{"compound": "zirconium(III) nitride", "space_group": "Fm-3m, cubic", "system": "[221] tensile deformation with full transverse and shear relaxation", "method": "r²SCAN", "length of the most stretched Zr–N bond at 12.5% tensile strain [Å]": 2.390, "length of the most stretched Zr–N bond at 15% tensile strain [Å]": 2.417, "length of the most stretched Zr–N bond at 17.5% tensile strain [Å]": 2.447, "length of the most stretched Zr–N bond at 20% tensile strain [Å]": 2.476, "length of the most stretched Zr–N bond at 22.5% tensile strain [Å]": 2.506, "length of the most stretched Zr–N bond at 25% tensile strain [Å]": 2.540}